DFT results

* wurtzite CuI [P6_3mc]: r²SCAN+rVV10 shear modulus 16 GPa, Young's modulus 42 GPa